cubic Cr2MnGe (space group Fm-3m, cubic) was studied in r2SCAN, where its ΔHf equals -0.06 eV atom⁻¹. rhombohedral ordered Hg0.5Cd0.5O (space group R-3m, rhombohedral) was studied in AFQMC on cohesion (with the RPA's size correction), where its cohesive energy from auxiliary-field quantum Monte Carlo equals 2.64 eV atom⁻¹ and its relative correlation contribution to the cohesive energy equals 66 %.